Simulation summary

Formula	Symmetry	measured	Functional	Electronic permittivity by r2SCAN
Ruddlesden–Popper Zr₂Ba₃O₇	-	-	DFT-r2SCAN	4.27
Li3VS4	P-43m	-	DFT-r2SCAN	3.06
P4S5	P21	-	DFT-r2SCAN	4.95
Ta₆Cd₃O₁₁	No. 164	-	DFT-r2SCAN	9.89
WZr₃N₆	No. 206	-	DFT-r2SCAN	11.03
ordered Ga₀.₅Al₀.₅Sb	No. 115	-	DFT-r2SCAN	12.38
ordered GeTe₀.₂₅S₀.₇₅	No. 2	-	DFT-r2SCAN	12.95
Na₆TeO₆	No. 14	-	DFT-r2SCAN	2.83
HgY₂O₄	No. 12	-	DFT-r2SCAN	4.39
ZrIn₂Se₃	No. 11	-	DFT-r2SCAN	11.97
HfBa₄As₄	No. 137	-	DFT-r2SCAN	7.65
ZrMgN₂	No. 156	-	DFT-r2SCAN	6.80
TlNaS₂	No. 33	-	DFT-r2SCAN	5.09
YNaS₂	No. 166	-	DFT-r2SCAN	4.75
Sb2TeBr	R-3m	-	DFT-r2SCAN	15.25
MgSnB₂O₆	No. 148	-	DFT-r2SCAN	3.17
CaMg2As2	P-3m1	-	DFT-r2SCAN	7.68
warwickite MgScO₄B	-	-	DFT-r2SCAN	3.28
chalcopyrite-type ZnSiP₂	-	electronic permittivity = 9.68 (along c, 300 K, infrared reflectivity)	DFT-r2SCAN	9.48
trirutile MgSb₂O₆	-	-	DFT-r2SCAN	3.82
monoclinic AlNa₃F₆	-	-	DFT-r2SCAN	1.85
Mg2HgTe3	Cc	-	DFT-r2SCAN	6.59
ordered Mg₀.₅Hg₀.₅F₂	No. 14	-	DFT-r2SCAN	2.64
BeHg₃S₄	No. 121	-	DFT-r2SCAN	7.93
CaCdZn2S4	I-42m	-	DFT-r2SCAN	4.95
Ga₆Ca₅O₁₄	No. 36	-	DFT-r2SCAN	3.22
SnGa₄Sb₂Se	No. 82	-	DFT-r2SCAN	16.47
monoclinic NbAlO₄	-	-	DFT-r2SCAN	3.87
MgZn2Se3	Cmc21	-	DFT-r2SCAN	5.50
Tm3Sb5O12	I-43m	-	DFT-r2SCAN	4.68
Ca₃LiSi₂N₅	No. 15	-	DFT-r2SCAN	4.73
Mg2ZrO4	C2/m	-	DFT-r2SCAN	3.29